Computed values

PtCoO₂(011̄2) [R3̄m]/MoO₃(100) [Pnma] stack by r2SCAN+rVV10 -> shortest distance across the interface 1.87 Å, interface dipole potential -1.64 eV
Y₃Ge₄(001) [Cmcm]/InGaSb₂(100) [P4̄m2] [zincblende (110)] stack by r2SCAN+rVV10 -> shortest distance across the interface 2.46 Å, interface dipole potential -0.514 eV
C(110) [Fd3̄m]/BN(110) [F4̄3m] stack by r2SCAN+rVV10 -> shortest distance across the interface 1.53 Å
C2/c Pd5B2(201) on R-3m B(10-11) by r2SCAN+rVV10 -> shortest distance across the interface 1.75 Å
ScNi₂(100) [Fd3̄m]/AlN(101̄0) [P6₃mc] stack by r2SCAN+rVV10 -> shortest distance across the interface 2.07 Å, interface dipole potential -0.557 eV
NiSi₂(111) [Fm3̄m]/BAs(111)B [F4̄3m] stack, fit 2 by r2SCAN+rVV10 -> shortest distance across the interface 1.88 Å, interface dipole potential 0.113 eV
Fm-3m Ag(100) on Pnma TlF3(010) by r2SCAN+rVV10 -> shortest distance across the interface 2.28 Å, interface dipole potential -2.68 eV
P63/mmc Sr(10-10) on F-43m BN(110) by r2SCAN+rVV10 -> shortest distance across the interface 2.50 Å, interface dipole potential -1.30 eV
Nb₃Ge(100) [Pm3̄n]/NaF(100) [Fm3̄m] stack by r2SCAN+rVV10 -> shortest distance across the interface 2.21 Å, interface dipole potential 1.71 eV
SrSn(010) [Cmcm]/AlN(112̄0) [P6₃mc] stack, fit 2 by r2SCAN+rVV10 -> shortest distance across the interface 2.59 Å, interface dipole potential -1.16 eV
Cu(111) [Fm3̄m]/La₂O₃(0001) [P3̄m1] stack by r2SCAN+rVV10 -> shortest distance across the interface 2.15 Å, interface dipole potential 1.85 eV
Pm-3m ScAl3(111) on Fm-3m MgO(100), fit 2 by r2SCAN+rVV10 -> shortest distance across the interface 1.97 Å, interface dipole potential 1.87 eV
Fm-3m Cu(100) on Fm-3m NaCl(100) by r2SCAN+rVV10 -> shortest distance across the interface 2.83 Å, interface dipole potential 1.32 eV
I-4 Zr3Te(100) on Fm-3m LiF(100) by r2SCAN+rVV10 -> shortest distance across the interface 2.35 Å, interface dipole potential 1.64 eV
P63/mmc Ti(0001) on F-43m BN(110) by r2SCAN+rVV10 -> shortest distance across the interface 1.95 Å, interface dipole potential -0.698 eV
PtSi(100) [Pnma]/ZnS(110) [F4̄3m] stack by r2SCAN+rVV10 -> shortest distance across the interface 2.18 Å, interface dipole potential 0.0714 eV